Calculated properties

Compound, Symmetry, System, Functional, Remark, Result
Al2 Ba1 O8 Sn2, P-3, -, DFT (PBEsol), -, "lowest zone-center optical phonon frequency (negative if imaginary) 29.09 1/cm; relative permittivity εr (electronic contribution, averaged over directions) 3.011; mean long-wavelength refractive index 1.735; extraordinary minus ordinary refractive index 0.007"
Au1 In2 Ni2 Sn1, Cmmm, -, DFT (PBEsol), -, formation energy from the elements -0.20 eV atom⁻¹
MnWCo3, Cc, -, GAM, doubtful: it includes the strain energy of another functional's geometry, formation energy from the elements 0.30 eV atom⁻¹
Cd4 Hg2 S1 Se1 Te4, C222, -0.5% biaxial strain in the (001) plane, PET-OMat-S+D3(BJ) (machine-learned potential), -, strain energy per atom 0.184 meV/atom; average of the two in-plane principal stresses (tension taken as positive) -0.184 GPa